DFT-LDA run on Pt4Sn [Imma], (001) surface, 22.0 Å film finished: density of states within about 0.2 eV of the Fermi energy = 0.783 states/eV per atom
PET-OMat-S (machine-learned potential) run on La2Ni2SbP [P-6m2], neutral antisite Sb on the P sublattice, 24-atom supercell, referenced to the pure elements finished: energy of formation = 0.84 eV
MS0 run on B2NP [Pmn21] finished: calculated electronic band gap = 0.84 eV
GGA-PBEsol run on ScTaAl4 [F-43m], Hf replacing Sc, 1/4 substitution finished: density of states within about 0.4 eV of the Fermi energy = 0.346 states/eV per atom
GGA-PBEsol run on Cs2GeF2Cl4 [I4/mmm], (100) slab, slab thickness = 10.5 Å finished: calculated electronic band gap = 2.92 eV
PET-OMAD-S (machine-learned potential) run on LaNi4Si [Cmmm], neutral Si vacancy, 36-atom cell, from the pure elements finished: energy of formation = 3.05 eV
HSE12s run on ScAuAg [P4/mmm], (110) slab, slab thickness = 9.9 Å (remark: doubtful: it includes the strain energy of another functional's geometry) finished: surface energy σ = 1.19 J m⁻²
r²SCAN run on LaY2AlC [P2/m] finished: unit cell dimension a = 4.934 angstrom, cell parameter along the b axis = 4.933 angstrom, c = 5.168 angstrom
GGA-PBEsol run on NiAgCu2In2 [P3m1], (11-20) slab, slab thickness = 6.6 Å (remark: doubtful) finished: density of states within about 0.2 eV of the Fermi energy = 0.459 states/eV per atom
SevenNet-0 (machine-learned potential) run on TaWNi12Ga2 [I4/mmm] finished: Hill shear modulus = 62.72 GPa, Young's modulus (Voigt–Reuss–Hill average) = 170.9 GPa, highest phonon frequency at q = 0 for the cell used in the calculation = 264.8 cm^-1, WNi6Ga–TaNi6Ga mixing energy (P4/mmm endmembers as reference) = 7.358 meV per atom, isotropic Poisson ratio (VRH) = 0.362, vL (polycrystal) = 5.217 km/s
GGA-PBEsol run on LaCoGe2Si [Fmm2] finished: mean atomic volume = 17.5 Å³/atom
GGA-PBEsol run on CaTi2N3 [Immm], (010) slab, slab thickness = 4.1 Å finished: surface energy σ = 1.42 J m⁻²
r²SCAN run on B2 PdCu, Ti replacing Pd, 1/16 substitution finished: substitution energy E_sub = -1.05 eV
r²SCAN run on CdSnZn2Te4 [C2/m] finished: density of states within about 0.2 eV of the Fermi energy = 0.143 states/eV per atom
RS-DDH+SOC run on MgCd3Zn4O8 [Pm], Hg replacing Cd (site 3 of 3), 1/6 substitution finished: calculated largest gap near EF = 2.099 eV, calculated occupied-unoccupied gap = 2.099 eV
GGA-PBEsol run on Pd6SnSb2 [P-62m] finished: lowest q = 0 optical phonon frequency ν_opt (minus sign if imaginary) = 55.38 cm^-1